Ag7TeSe3 in Cm, no. 8 / r2SCAN / ρ × λ (worst axis): 33.0 ×10⁻¹⁶ Ω m²
ordered Hf0.5Ti0.5Nb7 in Cmmm, no. 65 / r2SCAN / ω_p: 6.06 eV / root mean square (RMS) electron velocity on the Fermi surface: 4.22 ×10⁵ m/s / ρλ: 6.23 ×10⁻¹⁶ Ω m² / minimum plasma frequency: 5.21 eV / maximum plasma frequency: 7.15 eV / electrical resistivity times electron mean free path (ρ·λ) for transport along the best axis: 4.45 ×10⁻¹⁶ Ω m²
Ba2YSnO6 in Fm-3m, no. 225 / r2SCAN / Curie temperature: 123 K / MFA critical temperature T_c: 163 K / paramagnetic Curie temperature θ_p: 163 K / spin wave (SW) bandwidth W_SW: 738 meV
KCuPuBr5 in C2/c / r²SCAN+rVV10 / electron effective mass for density of states calculations: 11 m_0 / N_c at 300 K: 8.5e+20 cm^-3 / CB1–CB2 separation within the CBM spin channel: 0.00 eV / energy separation to the opposite-spin conduction band minimum: 1.71 eV / effective hole mass: 7.2 m_0 / hole density-of-states effective mass: 5.1 m_0
WMoFeB2 in Imm2, no. 44 / r2SCAN / n(B 2p) per atom summed over filled states: 2.6 / band center ε_2p − E_F of occupied B states: -4.96 eV
Th3SnN3 in C2/m, no. 12 / HSE06 / theoretical E_g: 0.00 eV
tusionite (MnSn(BO3)2) / r²SCAN+U / ab-plane hole mass: 6.6 m_0 / hole effective mass along the c axis: 6.1 m_0
Ag2CuHF6 in Pmn2_1, no. 31 / r2SCAN / N_v at 300 K: 5e+20 cm^-3 / splitting between the top valence band and the next same-spin band: 0.00 eV / separation of the valence-band edges of the two spin channels: 0.18 eV
Sc8Ge3SbTe4 in R-3m, no. 166 / r2SCAN / n(Sb 5s) per atom summed over filled states: 1.6 / band center ε_5s − E_F of occupied Sb states: -9.89 eV / n(Sb 5p) per atom summed over filled states: 4.0 / band center ε_5p − E_F of occupied Sb states: -2.89 eV / n(Te 5s) per atom summed over filled states: 1.7 / band center ε_5s − E_F of occupied Te states: -12.17 eV
FrVOCl4 in C2 / r²SCAN+U+rVV10 shifted to the HSE06 gap / theoretical blueshift of the absorption onset from the bandgap: 0.13 eV / direct absorption onset at α = 10 μm⁻¹: 3.11 eV / direct absorption coefficient at 589 nm: 0.00 per μm / theoretical maximum power conversion efficiency of a 0.5 μm thick solar cell from direct absorption: 8.7 %
Ag2Hg2US6 in C2/m / r²SCAN+rVV10 / n(Ag 4d) per atom summed over filled states: 9.8 / centroid of the occupied Ag 4d PDOS (E_VBM = 0): -3.78 eV / n(Hg 5d) per atom summed over filled states: 9.9 / centroid of the occupied Hg 5d PDOS (E_VBM = 0): -7.26 eV / n(U 6d) per atom summed over filled states: 2.8 / n(U 5f) per atom summed over filled states: 2.8
ZnAmCl4 in I4_1/a, no. 88 / r²SCAN+rVV10 / atomic volume: 24.4 Å^3/atom